## FeSb2 [I4/mcm]
r2SCAN + spin-orbit coupling results
orbital moments (spins along c, Fe): 0.088 μB
orbital moments (spins along c, Sb): 0.011 μB
orbital moments (spins along a, Fe): 0.089 μB
orbital moments (spins along a, Sb): 0.012 μB

## La6IrI10 [P-1]
r2SCAN+rVV10 results
net moment: 0.0 μB per atom

## perovskite CaTiO3 [Pnma], Nb at the Ti position, optimal growth conditions for forming the defect
r2SCAN with HSE06 band edges results
remark: further charges may be stable; By its imaginary polar vibration the perfect crystal would distort at 0 K, and these numbers are for the undistorted form
formation energy with Fermi level in mid gap: -1.79 eV

## PtAu2Zn8 [C2/m]
DFT-r2SCAN results
field gradient Vzz (Pt): -7.84 ×10²¹ V/m²
field gradient's asymmetry (Pt): 0.83
field gradient Vzz (Au): 20.7 ×10²¹ V/m²
field gradient's asymmetry (Au): 0.27
quadrupole coupling size (Au): 274 MHz
highest NQR line (Au): 139 MHz

## Na2S·5H2O [Cmcm], mobile holes (h⁺)
r2SCAN + spin-orbit coupling results
remark: The holes are so heavy that they may hop rather than move in bands, which the calculation assumes
highest power factor over relaxation time (600 K): 17 ×10¹⁰ W/(m K² s)
highest power factor over relaxation time (900 K): 15 ×10¹⁰ W/(m K² s)

## VFeNiSi [F-43m]
r2SCAN + spin-orbit coupling results
orbital moments (spins along b, Fe): 0.022 μB
orbital moments (spins along a, Fe): 0.020 μB
orbital moments (spins along a, Ni): 0.017 μB

## Sr2Mn2CuAs2O2 [I-4m2]
r2SCAN + spin-orbit coupling results
magnetic anisotropy constant: -0.18 MJ/m³

## zinc-blende Ge0.5Si0.5 [F-43m], Ag at the Ge position
r2SCAN with HSE06 band edges results
unpaired electrons (charge -2): 1

## SrGa2B2O7 [Cmcm], at 300 kelvin
DFT-r2SCAN results
lattice thermal conductivity (a): 2.5 W/(m K)

## LiZn(CO3)(OH) [Pmn2_1], O interstitial
r2SCAN with HSE06 band edges results
unpaired electrons (charge +2): 2

## Co3Ir2 [C2/m]
DFT-r2SCAN results
field gradient Vzz (Ir): -3.97 ×10²¹ V/m²
field gradient's asymmetry (Ir): 0.66
quadrupole coupling size (Ir): 78.4 MHz
highest NQR line (Ir): 41.9 MHz

## Ba2TiO3F [P4/nmm]
r2SCAN+U shifted to the HSE06 gap results
computed onset above band gap: 0.46 eV
onset of direct absorption at 10 per μm: 5.37 eV
direct absorption at 589 nm: 0.67 per μm
efficiency of an ideal solar cell 0.5 μm thick by direct absorption: 15.9 %

## TlBiS2 [R-3m], vacant S site
DD-RSH-CAM results
remark: further charges may be stable
transition level above valence band (+2/0): 0.56 eV
transition level below conduction band (+2/0): 0.11 eV

## TiV2Ir [Ama2]
DFT-r2SCAN results
field gradient Vzz (Ir): 2.72 ×10²¹ V/m²
field gradient's asymmetry (Ir): 0.17

## Mg2ScI6 [P-1]
r2SCAN+rVV10 results
site moments (Sc): 0.69 μB

## MnFe4IrSi2 [P-4m2]
DFT-r2SCAN results
field gradient Vzz (Ir): -1.92 ×10²¹ V/m²
field gradient's asymmetry (Ir): 0.00

## YMgSb2 [P4/nmm]
r2SCAN+rVV10 results
computed band gap: 0.0 eV

## YPt2Zn2 [I4/mmm]
DFT-r2SCAN results
field gradient Vzz (Pt): -27.6 ×10²¹ V/m²
field gradient's asymmetry (Pt): 0.00

## Fr2CuF8 [I4/mmm]
DFT-r2SCAN results
hole mass (along c): 7.7 m_e

## a-Ti0.8Al0.2O1.9 gate dielectric on GaAs
DFT-r2SCAN results
remark: a learned potential made the glass; this method failed its lab check
insulator density: 3.165 g/cm³
insulator's optical permittivity: 4.156

## PuBr2Cl4 [C2/m]
r2SCAN+rVV10 results
computed band gap with spin-orbit coupling: 0.10 eV

## Y4NiIr2 [R-3m]
DFT-r2SCAN results
quadrupole coupling size (Ir): 33.8 MHz
highest NQR line (Ir): 16.9 MHz

## Zr2Mo3Co [R-3m]
r2SCAN + spin-orbit coupling results
orbital moments (spins along [0.50 1 −0.13], Zr): -0.005 μB
orbital moments (spins along [0.50 1 −0.13], Mo): 0.001 μB
orbital moments (spins along [0.50 1 −0.13], Co): 0.088 μB

## Ag2W2O7 [P-1], Ta at the W position, 2i site, fractional coordinates 0.23, 0.79, 0.05, in equilibrium with the competing phases the host would decompose into
r2SCAN with HSE06 band edges results
remark: further charges may be stable
formation energy with Fermi level in mid gap: 0.56 eV

## film of TiS2(0001) on Ga3PO7(11-20)
r2SCAN+rVV10 results
work of separation: 0.38 J/m²
shortest distance across: 2.52 Å
interface dipole: -0.94 eV

## Ca6Zn2O [P21/c]
DFT-r2SCAN results
quadrupole coupling size (O): 0.391 MHz
highest NQR line (O): 0.106 MHz

## Hf2ZrIr2In3 [Amm2]
DFT-r2SCAN results
field gradient Vzz (Ir): 23.5 ×10²¹ V/m²
field gradient's asymmetry (Ir): 0.06
quadrupole coupling size (Ir): 464 MHz
highest NQR line (Ir): 232 MHz

## Mg2Rh5AuB2 [P4/mbm]
DFT-r2SCAN results
quadrupole coupling size (Au): 77.6 MHz
highest NQR line (Au): 38.8 MHz
field gradient's asymmetry (B): 0.34

## CaYAg [I4mm]
DFT-r2SCAN results
energy above hull: 69 meV/atom
cohesive energy: 3.18 eV/atom
states at Fermi level: 0.69 per eV per atom
unenhanced Sommerfeld coefficient: 4.86 mJ/(mol K²)

## Fe5Zn2Al [I4/mmm]
r2SCAN + spin-orbit coupling results
orbital moments (spins along c, Zn): -0.002 μB
orbital moments (spins along c, Al): -0.002 μB
orbital moments (spins along a, Zn): -0.003 μB
orbital moments (spins along a, Al): -0.002 μB

## TiSiO4 [F-43m], Al at the Si position, optimal growth conditions for forming the defect
r2SCAN with HSE06 band edges results
remark: further charges may be stable
formation energy with Fermi level in mid gap: 0.87 eV

## AgAlSnSe4 [I-4]
r2SCAN+rVV10 results
rms displacement at 298 K (Ag, c): 0.159 Å
rms displacement at 298 K (Ag, perpendicular to c): 0.165 Å
rms displacement at 298 K (Al, c): 0.110 Å
rms displacement at 298 K (Al, perpendicular to c): 0.124 Å
rms displacement at 298 K (Sn, c): 0.111 Å
rms displacement at 298 K (Sn, perpendicular to c): 0.110 Å